{"formula": "SnS₂", "sg": "#164", "case": "1T, (0001)[11̄00] shear, other stresses relaxed", "xc": "r2SCAN+rVV10", "remark": "the indices depend on the axes' setting, which may be turned 180° about c from the usual one", "minimum Sn–S distance at maximum stress among atoms that are neighbors in the unstrained crystal [angstrom]": 2.57, "d_max(Sn–S) at peak stress over pairs that are neighbors at zero strain [angstrom]": 2.58}
{"formula": "reaction Rh(CH2CHCHCH2)(Cp)* → Rh(cyclo[CCHCHCHCH])(CH2CHCHCH2)* + H* on Rh(111) precovered with 1.9 (Cp) per nm²", "case": "slab cell with a surface area of 1.57 nm²", "xc": "harmonic transition-state theory on RPBE//rev-vdW-DF2", "remark": "may be too fast, as any rise to the separated fragments isn't counted", "log10 of the reactive sticking coefficient at 300 °C, neglecting site blocking by the layer": -23.3}
{"formula": "reaction ZrCp2Cl2* + AlH2* → ZrCp2Cl* + AlH2Cl* on Al-terminated D023-ZrAl3(110)", "xc": "harmonic transition-state theory on RPBE//rev-vdW-DF2", "remark": "the path may rise further; only an estimate, as no saddle converged", "200 °C forward rate constant per site at unit coverages, log10(k/s⁻¹)": 9.4, "300 °C forward rate constant per site at unit coverages, log10(k/s⁻¹)": 9.9, "400 °C forward rate constant per site at unit coverages, log10(k/s⁻¹)": 10.3, "300 °C reverse rate constant per site at unit coverages, log10(k/s⁻¹)": 6.1}
{"formula": "cleavage of chlorine from surface-bound AlClI, with AlI and Cl both staying adsorbed, on NiAl(100) terminated by aluminum", "xc": "harmonic transition-state theory on r2SCAN+rVV10//rev-vdW-DF2", "remark": "the same calculation in rev-vdW-DF2 missed its lab check on barriers", "log10 k_fwd (s⁻¹) at 200 °C": 9.4, "log10 k_fwd (s⁻¹) at 300 °C": 9.9, "log10 k_fwd (s⁻¹) at 400 °C": 10.3, "300 °C reverse rate constant per site at unit coverages, log10(k/s⁻¹)": 5.4}
{"formula": "gaseous SeO3", "case": "name: selenium trioxide", "xc": "binary-encounter-Bethe (BEB) theory on Hartree-Fock orbitals with an ωB97M-V threshold", "remark": "this method missed its lab check", "maximum total electron-impact ionization cross section [Å²]": 6.29}
{"formula": "fluorinated α-Al₂O₃(0001) with 10.2×10¹⁴ F/cm²", "case": "top Al atom (originally bonded to 3 F and 3 O) carrying 2 acnac (the surface has 2 F fewer; acnac = 4-iminopent-2-en-2-olate), reconstructed surface, 1.37 nm² cell", "xc": "r2SCAN+rVV10", "remark": "the surface has many rebuilt forms, and lower ones may exist", "Bader charge of the Al atom [e]": 2.61, "total ligand charge by Bader partitioning [e]": -1.65, "outward displacement Δz of the aluminum atom [angstrom]": 0.00, "shortest Al–surface bond length [angstrom]": 1.73, "CN of Al to the surface (remaining bonds, excluding ligands)": 4}
{"formula": "monoclinic HfO₂ with a fluorinated (001) face carrying bridging fluorine at an areal density of 7.6 nm⁻²", "case": "F atom (in C5HF6O2; bonded to C; F-C 1.32 Å; one of 2 alike) of reacted hexafluoroacetylacetone (enol) (split into C5HF6O2 (on Hf) and H (on O)), areal coverage of 0.95 per square nanometer", "xc": "PBEsol ΔSCF on r2SCAN+rVV10 geometries", "remark": "its lab check passed, but had no case like this; one of several forms of this termination; the surface is metastable, as it has a lower form; other products may be lower", "F 1s binding energy (referenced to the vacuum level of the adsorbate-free surface, calibrated to one measured line) [eV]": 694.08}
{"formula": "a C dangling bond (backed by three Si, a C adatom over a second-layer C) with added Cl near the interface of SiO2 on the polar faces of 4H-SiC", "case": "0.4 Å into the amorphous SiO2 from interface 1, the Si face, (0001), of 4H-SiC against SiO2", "xc": "HISS", "remark": "one site in one model; a lower structure may be missing; the passivant also bonds to other atoms; the defect moves or rebonds away from this site; the same calculation in HSE06 missed its lab check", "defect level (+2/0) above EV of 4H-SiC [eV]": 1.26}
{"formula": "amorphous Al3O3N", "case": "reaction Al-N + NH3 → Al-NH2 + H-N of one molecule with one Al-N bond, at one 2.04 Å bond picked for a low transition state, with the attacked Al bonded to 1 O and 3 N, and the leaving N to 4 Al at angles of 107°, 110° and 112° to the bond", "xc": "PBE0-D3(BJ) on r2SCAN+rVV10 geometries", "remark": "not checked against measurements; a learned potential made the glass; other bonds change too; the search is unsure in glasses with a metal", "reactant complex energy with respect to the isolated molecule and the empty glass [eV]": 0.88}
{"formula": "beta-Si₃N₄", "case": "Bi substituting for Si, charge 0, spin 1/2, about Cs symmetry, nucleus: Si with 4 N at 1.71 to 1.73 Å, 4.22 Å from the atom with the most spin, mean of 2 alike", "xc": "HSE06", "remark": "this charge is never the stable one; the isotropic part lacks core polarization", "weakest principal silicon-29 hyperfine coupling [MHz]": -5.73, "median-magnitude eigenvalue of A(²⁹Si) [MHz]": -5.78, "silicon-29 hyperfine interaction along the principal axis of strongest coupling [MHz]": -7.10}
{"formula": "TiN(001)/a-Al₂O₃/TiN(001) stack with 5.2 excess O nm⁻² and an interstitial H", "case": "in the electrode, 3.2 Å from interface 1, 8.6×10¹³ cm⁻²", "xc": "HSE06", "remark": "one site in one model; not checked against measurements", "E^f at EF of the metal electrode, vs. H₂ molecules [eV]": 2.32}
{"formula": "surface reaction SiH₂Cl₂* → SiHCl₂* + H* on silicon-terminated tetragonal WSi₂(112) precovered with 4.8 CH₃/nm²", "case": "slab cell with a surface area of 1.24 nm²", "xc": "harmonic transition-state theory on r2SCAN+rVV10//rev-vdW-DF2", "remark": "the same calculation in rev-vdW-DF2 missed its lab check on clean surfaces' barriers; the surface itself rearranges; the saddle is mainly another motion than the bond's breaking", "log10 k_fwd (s⁻¹) at 200 °C": 0.7, "log10 k_fwd (s⁻¹) at 300 °C": 2.6, "log10 k_fwd (s⁻¹) at 400 °C": 3.9, "log10 of the reactive sticking coefficient at 300 °C, neglecting site blocking by the layer": -11.1}
{"formula": "amorphous In-Zn oxide (In:Zn = 1:2)", "case": "O atom (bonded to 2 In and 2 Zn; 3.45 Å from the defect) at an O vacancy (charge 0; the missing O was bonded to 1 In and 3 Zn; nearest metals Zn at 1.6 Å, In at 1.6 Å, Zn at 2.2 Å, Zn at 2.8 Å and In at 3.3 Å)", "xc": "LAK on r2SCAN geometries", "remark": "such values missed their lab check; a learned potential made the glass; it may ionize in a larger cell", "¹⁷O QCC (C_Q) [MHz]": 1.54}
{"formula": "amorphous In-Ga-O with In:Ga = 1:5", "case": "O atom (bonded to 3 Ga; 2.67 Å from the defect) at an O vacancy holding one H (charge +1; as H on metal; the missing O was bonded to 3 Ga; nearest metals Ga at 1.8 Å, Ga at 2.0 Å, Ga at 2.1 Å, Ga at 3.1 Å and Ga at 3.6 Å)", "xc": "LAK on r2SCAN geometries", "remark": "such values missed their lab check; a learned potential made the glass", "¹⁷O QCC (C_Q) [MHz]": 5.01}
{"formula": "the reaction Sc(acac)3* → Sc(acac)2* + acac* on Al/Sc-terminated Al3Sc(111) precovered with 10.3 Sc per nm²", "case": "2.03 nm² cell, acac: acetylacetonate", "xc": "rev-vdW-DF2", "remark": "the saddle has no imaginary mode on a rigid slab", "TS Sc···O distance (bond cleavage) [angstrom]": 2.51, "net adsorbate charge at the transition state from Bader analysis [e]": -8.29, "ZPE correction to the forward barrier [eV]": -0.06}
{"formula": "interstitial N near the interface of SiO2 on Si3N4", "case": "1.1 Å into the amorphous SiO2 from interface 2, bonded to 1 N + 1 Si at charge +1, bonded to 3 Si at charge -3", "xc": "r2SCAN", "remark": "one site in one model; its depth differs with its charge; the same calculation in HSE06 missed its lab check", "+1/-1 trap level above the valence band edge of amorphous Si₃N₄ [eV]": 0.00}
{"formula": "gaseous GeH2Et", "case": "name: ethyldihydridogermanium", "xc": "binary-encounter-Bethe (BEB) theory on Hartree-Fock orbitals with an ωB97M-V threshold", "remark": "this method missed its lab check", "maximum total electron-impact ionization cross section [Å²]": 10.0}
{"formula": "HfZrO4", "sg": "Pc", "case": "Pt on Hf's site, polar orthorhombic phase, Hf and Zr in alternate (001) planes, charge -3, spin 1/2, about C1 symmetry, nucleus: Zr with 7 O at 2.07 to 2.32 Å, 3.9 Å from the atom with the most spin", "xc": "HSE06", "remark": "not checked against measurements; this charge is never the stable one; the sign means little, as η is near 1", "e²qQ/h (⁹¹Zr) [MHz]": 23.9, "asymmetry parameter η": 0.93}
{"formula": "TaSi₂", "sg": "#180", "case": "free-standing 1.31 nm thick (0001) film, number of atomic layers N = 6", "xc": "PBEsol on rescaled r2SCAN geometries", "remark": "not checked against measurements", "E − E_bulk per atom at 0 K [eV atom⁻¹]": 0.356, "energy relative to bulk, normalised to the nominal surface area (T = 0 K) [J/m²]": 2.61}
{"formula": "•O=Al2 center near the interface of a-Al₂O₃ with single-layer WSe₂", "case": "1.3 Å into the amorphous Al2O3 from interface 1, total charge 0, reaction: O-H → bare O + H on a nearby anion", "xc": "HSE06+D3(BJ)", "remark": "one path at one site in one model; may include a change elsewhere in the stack; not checked against measurements", "Ea (forward) [eV]": 0.58, "ETS − EFS [eV]": 0.50, "energy of reaction (final minus initial state) [eV]": 0.08}
{"formula": "the gas-phase ligand exchange W(CH3)6 + AlH3 → WH(CH3)5 + AlH2(CH3)", "xc": "transition-state theory with Eckart tunneling on PW6B95-D3(BJ)//ωB97X-D3(BJ) (ωB97X-V for some structures)", "remark": "not checked against measurements; overstated, as the saddle lies below the reactants", "log10(k∞/cm³ molecule⁻¹ s⁻¹) at 100 °C": -10.7, "log10(k∞/cm³ molecule⁻¹ s⁻¹) at 200 °C": -11.3, "log10(k∞/cm³ molecule⁻¹ s⁻¹) at 300 °C": -11.6, "log10(k∞/cm³ molecule⁻¹ s⁻¹) at 400 °C": -11.8}
{"formula": "amorphous In-Zn-O with In:Zn = 2:1", "case": "Zn atom (bonded to 4 O; 3.19 Å from the defect) at an O vacancy with one H 4.4 Å away (charge -1; as H on metal; the missing O was bonded to 2 In and 2 Zn; the metals nearest to the vacant site are In at 1.8 Å, In at 2.0 Å, Zn at 2.2 Å, Zn at 3.2 Å and In at 3.5 Å)", "xc": "r2SCAN", "remark": "not checked against measurements; a learned potential made the glass; the structure isn't a minimum in HSE06; it may ionize in a larger cell; metals trap two of the electrons, and in HSE06 such forms are almost never as stable as charge +1; without the cell's charged background, about 0.2 eV higher per unit of positive charge; with the core hole its sign may differ", "initial-state Zn 1s core-level shift (CLS) from the mean Zn binding energy in the defect-free film [eV]": -0.01, "ΔEB(Zn 1s, initial state) with respect to the same site in the defect-free cell [eV]": 0.17}
{"formula": "(100)-oriented Si slab with a 2×1 reconstruction and every dimer atom singly terminated by H", "case": "one impact of a neutral 25 eV H atom, normal incidence, impact parameter 1.92 Å to Si (1.2 Å below the top) and 0.14 Å to another Si (2.5 Å below the top), slab at 0 K, depths below the host's highest atom, negative above it", "xc": "r2SCAN molecular dynamics", "remark": "the pseudopotentials make the closest collision's repulsion too low; one trajectory, not a mean", "projectile depth at 0.1 fs [angstrom]": -2.36, "projectile depth at 1 fs [angstrom]": -1.73, "projectile depth at 1.9 fs [angstrom]": -1.10, "projectile depth at 2.9 fs [angstrom]": -0.47, "projectile depth at 3.8 fs [angstrom]": 0.16, "projectile depth at 4.7 fs [angstrom]": 0.79}
{"formula": "BN", "sg": "#216", "case": "N vacancy defect complexed with Mg substituting for B, ground-state configuration in each charge state", "xc": "r2SCAN", "remark": "not checked against measurements", "(-1/0) defect level above the top of the valence band [eV]": 3.95, "dε(0/-1)/dP, referenced to the VBM [meV/GPa]": 2, "pressure coefficient of the (0/-1) transition level relative to the conduction band, as depth below the CBM [meV/GPa]": 1}
{"formula": "additional gallium atom in the amorphous Al₃O₃N matrix", "case": "charge q = +1, average of all cells", "xc": "r2SCAN", "remark": "not checked against measurements; a learned potential made the glass; a lower path may be missing", "migration energy barrier to a distance of 10 Å, referenced to the lowest site [eV]": 2.98}
{"formula": "hydroxylated anatase TiO2(001), with 4.7 terminal OH per nm²", "case": "surface Ti atom (bonded to 5 O, and to O of the adsorbate; 1.5 Å below the adsorbate-free surface's top heavy atom) beside the adsorbed product of the step O-TiBr3* + H2O → O-TiBr2(OH)* + HBr (earlier: TiBr4 binds at O-H and loses Br as HBr), coverage 0.78 per nm²", "xc": "r2SCAN on r2SCAN+rVV10 geometries", "remark": "the real surface's full reconstruction is left out; the product may have lower forms", "ground-state Bader charge of Ti [e]": 2.35}
{"formula": "amorphous Ga-Zn-O with Ga:Zn = 5:1", "case": "O atom (bonded to 1 Ga and 2 Zn at 1.81 to 1.95 Å), sample 4, generated by quenching, no defect introduced", "xc": "r2SCAN", "remark": "such values missed their lab check; a learned potential made the glass", "¹⁷O QCC (C_Q) [MHz]": 5.18, "electric field gradient asymmetry parameter": 0.51}
{"formula": "(101̄4) facet of MgCl₂", "case": "ligand transfer Cl* + Hdmae → dmae* + HCl (dmae = 2-dimethylaminoethoxide), which hands dmae to a top Mg atom (originally bonded to 5 Cl), 1.56 nm² slab cell", "xc": "RPBE//r2SCAN+rVV10", "remark": "r2SCAN+rVV10 missed its lab check on barriers; a lower path may exist", "intrinsic barrier from the adsorbed state [eV]": 1.09, "relative energy of the transition state, with the separated reactants as zero [eV]": 0.76, "ETS − E_products(ads) [eV]": 0.53}
{"formula": "CeO2", "sg": "Fm-3m", "case": "cleavage on the (110) plane, fluorite-type structure, cut between atomic planes 1.92 Å apart, with Ce and O outermost on both sides", "xc": "r2SCAN", "remark": "on a k-mesh that may miss the band edges", "computed band gap at a rigid opening of 1.05 Å [eV]": 1.61, "computed band gap at a rigid opening of 1.4 Å [eV]": 1.54, "computed band gap at a rigid opening of 1.9 Å [eV]": 1.49, "computed band gap at a rigid opening of 2.6 Å [eV]": 1.47, "computed band gap at a rigid opening of 3.6 Å [eV]": 1.46}
{"formula": "Fe monomer on bare MgO(100)", "case": "prior to any reaction with the substrate", "xc": "r2SCAN+rVV10", "remark": "this method missed its lab check", "single-atom adsorption strength relative to the gas-phase atom (higher = more strongly bound) [eV]": 1.71}
{"formula": "zircon-type ZrSiO₄", "case": "P substituting for Si complexed with F substituting for O, charge +1, spin 1/2, about Cs symmetry, nucleus: P with 3 O at 1.54 Å, part of the defect and with the most spin", "xc": "DD-PBE0 on HSE06 geometries", "remark": "this charge is never the stable one; the isotropic part lacks core polarization", "isotropic component of the phosphorus-31 hyperfine tensor [MHz]": 2428, "³¹P anisotropic hyperfine coupling constant b (A∥ = a + 2b) [MHz]": 173}
{"formula": "mixed OH/H termination of Si₀.₅Ge₀.₅(100), with OH on the dimer Si and H on the dimer Ge, on alternate sides of the row", "case": "etch step (*GeH)(*Si)2Si(OH) + HBr(g) → (*GeH)(*Si)SiBr(OH) + *SiH (HBr breaking the Si-Si back bond), site Si initially bonded to O (1.66 Å), Si (2.35 Å), Si (2.37 Å) and Ge (2.47 Å), 1.22 nm² cell", "xc": "r2SCAN+rVV10", "remark": "one random arrangement of the alloy", "ZPE correction to the adsorption energy before reaction [eV]": 0.05}